First-principles data

formula, symmetry, system, observed, theory, remark, result
hexagonal TaMoP2Cl2, "P-6m2, No. 187", pressurized to 4 GPa, -, LDA, -, theoretical band-gap energy 0.00 eV
monoclinic ZrSi3O8, "P2/m, No. 10", -, -, LDA, -, formation energy per atom -3.18 eV/atom
cubic NaMgLaMoO6, "F-43m, No. 216", -, -, LDA, doubtful, hole conductivity effective mass (directional harmonic mean) 1.534 m₀
perovskite KCoF3, -, -, "ordered moment 3.3 μB (perovskite, for Co)", PBEsol, -, maximum atom-resolved spin moment 2.524 Bohr magnetons
tetragonal TaRuCoAl, "P4mm, No. 99", -, -, PET-OMat-S (machine-learned potential), -, bulk elastic modulus 200 GPa
orthorhombic Ni4AuCuSn2, "Amm2, No. 38", -1% strain applied along the [100] axis, -, PBEsol, -, maximum first-shell Cu–neighbour separation r_max 2.851 Å; mean strain normal to the load axis 0.426 %
rhombohedral Fe3In2, "R-3m, No. 166", "(0001) biaxial strain, ε = -0.5%", -, PBEsol, -, unit-cell edge length a 5.192 Å; c-axis length 19.45 Å; crystal density 8.718 g/cm3; nearest-neighbor distance averaged over all atoms 2.528 Å; minimum first-shell distance around Fe 2.430 Å; maximum first-shell Fe–neighbour separation r_max 2.807 Å
rhombohedral Ru2PtNiSi8, "R3m, No. 160", -, -, vdW-DF-cx, -, average DOS within approximately ±0.4 eV of the Fermi level 0.365 states/eV per atom
trigonal TaMo2N3, "P-3m1, No. 164", "(10-10) biaxial strain, ε = -1.5%", -, PET-OMat-S (machine-learned potential), -, energy relative to the unstrained structure 9.604 meV per atom; direction-averaged in-plane stress σip (positive for tension) -9.975 GPa
TaVS5, I4mm, at 4 GPa, -, PBEsol, -, unit-cell edge length a 6.245 Å; c-axis length 10.29 Å; crystal density 3.246 g/cm3; nearest-neighbor distance averaged over all atoms 2.165 Å; avg. NN distance at the S site (2 neighbors) 2.228 Å
monoclinic W4Se7Te, "Cm, No. 8", "(100) biaxial strain, ε = +2.4%", -, PBE+D3(BJ), -, unit-cell edge length a 26.33 Å; unit-cell parameter b 3.387 Å; c-axis length 5.860 Å; crystal density 9.227 g/cm3; nearest-neighbor distance averaged over all atoms 2.566 Å; minimum first-shell distance around Te 2.719 Å
ZrTiSi2, Cmmm, -, -, MACE-MPA-0 (machine-learned potential), -, cell volume per atom 16.4 Å³ per atom
tetragonal Tl4PbTe3, "I4/mcm, No. 140", "+2.25% (001) biaxial strain, out-of-plane dimension fixed", -, r²SCAN, -, energy relative to the unstrained structure 6.928 meV per atom; direction-averaged in-plane stress σip (positive for tension) 1.409 GPa
tetragonal Ti2CS2, "I4/mmm, No. 139", "(001) biaxial strain, ε = +0.5%", -, PBE+D3(BJ), doubtful, c-axis length 10.06 Å
orthorhombic HfNiSi2, "Pmm2, No. 25", -, -, PBEsol, -, formation energy per atom -0.51 eV/atom
tetragonal YTi2NbO8, "I-4, No. 82", -, -, PBE, without LO-TO splitting, highest-frequency Γ mode without LO–TO splitting 749 1/cm